Crystal & System & Functional & Average C-Ru bond length to the surface [Å] & Average N-Ru bond length to the surface [Å] & Average Bader charge on each molecule's largest adsorbed fragment [e] & Dipole moment change per cell with respect to the uninhibited surface (positive end outward = positive) [e Å] \\
\hline
bare Ru(0001) & full inhibitor layer of trimethylamine (bound by NMe3 → C3H8N* + ½ H2), 1.57 nm² cell, 3.2 molecules per nm² & r²SCAN+rVV10 & 2.27 & 2.25 & -0.34 & 2.11 \\